Simulation summary

When the O_i^0 defect in MgZrGe2O7 (space group C2) (33-atom host supercell) is calculated with r2SCAN+rVV10, the net spin moment of the cell is 2 μB and the largest spin moment on one atom is 1.309 μB.
We ran PBEsol on the Mn_Mg defect in rocksaline MgMoN2 (x_Mn = 25%) and found that its net spin moment of the cell is 4.94 μB and its largest spin moment on one atom is 3.968 μB.
We ran PBEsol on the Na_Mg defect in magnesium palladium fluoride (MgPdF6) (space group R-3) (substitution level 1/4) and found that its net spin moment of the cell is 1 μB and its largest spin moment on one atom is 0.124 μB.
We ran r²SCAN on a neutral O vacancy (site 6 of 8) in Ag2Te3Mo3O16 (space group C2) (24-atom cell) and found that its net spin moment of the cell is 2 μB.
We ran MGGAC on the Al_Sn defect in barium titanium tin oxide (Ba2TiSnO6) (space group Fm-3m) (substitution level 1/4) (remark: doubtful) and found that its net spin moment of the cell is 0.331 μB and its largest spin moment on one atom is 0.025 μB.
When the Ag_Hg defect (site 2 of 4) in beryllium mercury telluride (BeHg2Te3) (space group P3m1) (x_Ag = 6.25%) is calculated with PBEsol (remark: doubtful), the net spin moment of the cell is 0.473 μB and the largest spin moment on one atom is 0.039 μB.
When the Cd_V defect in magnesium vanadium oxide (MgVO3) (space group Cmcm) (substitution level 1/8) is calculated with r2SCAN+rVV10, the net spin moment of the cell is 5 μB and the largest spin moment on one atom is 0.801 μB.
When the Te_Sb^0 defect in a sheet of SnBiSbTe4 (28-atom host supercell) is calculated with r²SCAN (remark: doubtful), the net spin moment of the cell is 1 μB and the largest spin moment on one atom is 0.321 μB.
When the N_S defect (site 7 of 7) in magnesium zinc sulfide (MgZn6S7) (space group R3m) (substitution level 1/21) is calculated with LDA (remark: doubtful), the net spin moment of the cell is 0.403 μB and the largest spin moment on one atom is 0.151 μB.
When the V_O^0 defect (6-fold site) in barium lanthanum niobium oxide (Ba2LaNbO6) (space group I4/m) (40-atom host supercell) is calculated with DD-RSH-CAM (remark: doubtful), the net spin moment of the cell is 2 μB.
When the Ta_Zr defect (next to 3 S and 3 Se) in a sheet of Zr2TiS3Se3 (substitution level 1/6) is calculated with r2SCAN+rVV10, the net spin moment of the cell is 1 μB and the largest spin moment on one atom is 0.206 μB.
When the Si_Bi defect in Bi2Ge3O9 (space group P6_3/m) (substitution level 1/4) is calculated with LDA, the net spin moment of the cell is 1 μB and the largest spin moment on one atom is 0.303 μB.
We ran r2SCAN+rVV10 on the Li_Be defect in Sr3BeN2O (space group P4/mmm) (substitution level 1/4) (remark: doubtful: the moment doesn't fit the electron count, so bands are partly filled on this k-mesh) and found that its net spin moment of the cell is 0.556 μB and its largest spin moment on one atom is 0.160 μB.
We ran PBEsol+SOC on the Cr_Si defect in MgSiO3 post-perovskite (substitution level 1/12) and found that its net spin moment of the cell is 2 μB, its largest spin moment on one atom is 1.944 μB and its largest orbital moment on one atom, in size is 0.016 μB.
When the Sc_W defect in 2H-WTe2 (substitution level 1/8) is calculated with r²SCAN (remark: doubtful), the net spin moment of the cell is 0.344 μB and the largest spin moment on one atom is 0.087 μB.
We ran r²SCAN on a neutral Ba vacancy (site 3 of 3) in Ba4SeTe3 (space group Pmmm) (32-atom cell) (remark: doubtful: the moment doesn't fit the electron count, so bands are partly filled on this k-mesh) and found that its net spin moment of the cell is 1.47 μB and its largest spin moment on one atom is 0.338 μB.